Simulation summary

trigonal ordered MgS0.5Te0.5 (P3m1) was studied in PBEsol on HSE06 bands with spin–orbit coupling (remark: doubtful), where its hole mobility along the c axis at room temperature equals 1.340 cm²/Vs and its hole mobility perpendicular to the strained plane at room temperature equals 1.340 cm²/Vs. tetragonal AlBP2 (P-4m2) (at 4 GPa) was studied in PBEsol on HSE06 bands with spin–orbit coupling (remark: doubtful), where its hole mobility along the c axis at room temperature equals 490.9 cm²/Vs. CaAlSnH (P3m1) was studied in PBEsol on HSE06 bands with spin–orbit coupling (remark: doubtful), where its hole mobility along the c axis at room temperature equals 204.3 cm²/Vs. tetragonal GaN (P4_2/mnm) was studied in PBEsol on HSE06 bands with spin–orbit coupling (remark: doubtful), where its hole mobility along the c axis at room temperature equals 47.49 cm²/Vs. In experiments on GaN (P63mc), the hole mobility is 10 cm²/(V s).